hexagonal NaCu2 [No. 191] by r²SCAN => elastic stiffness coefficient c13 28.19 GPa, elastic stiffness coefficient c33 21.50 GPa, elastic stiffness coefficient c44 21.27 GPa, intraband plasma frequency ω_p (isotropic average) 6.436 eV, ab-plane unscreened plasma frequency 7.166 eV, intraband plasma energy for polarisation parallel to the c axis 4.645 eV
rhombohedral germanium carbide [No. 166], ε_[1-100] = +3%, uniaxial by optB86b-vdW => orientationally averaged effective hole mass (harmonic average) 0.271 m0, strain energy per atom 11.34 meV per atom, longitudinal stress in uniaxial tension (+) or compression (−) 9.501 GPa
HfZr3C4 [P4/mmm] by GGA-PBEsol => cell length a 3.291 angstrom, unit-cell edge length c 9.305 angstrom, density 8.243 g/cm³, mean NN distance 2.316 angstrom
orthorhombic RuOs3Al8 [No. 71] by PET-OMAD-S (machine-learned potential) => bulk modulus K 181 GPa